Calculated properties

[GGA-PBE] Pb3SeTe2 in P-3m1, at 2 GPa: change in volume = -4.313 %
[GGA-PBEsol] AlGaO3 in R3c, at 5 GPa: change in volume = -2.071 %
[GGA-PBEsol] InGaPAs in P3m1, at 3 GPa: change in volume = -4.134 %
[r²SCAN] MoTaHfC3 in P-3m1, at 15 GPa: change in volume = -4.341 %
[GGA-PBEsol] Ce2YScO6 in P3m1, at 4 GPa: change in volume = -2.765 %
[GGA-PBE] Nb3Ru2N5 in R-3m, at 6 GPa: change in volume = -2.221 %
[GGA-PBE] Zn3Mg2O5 in I-4m2, at 6 GPa: change in volume = -4.344 %
[GGA-PBE] Ba2HfZrTe6 in P-3m1, at 3 GPa: change in volume = -7.563 %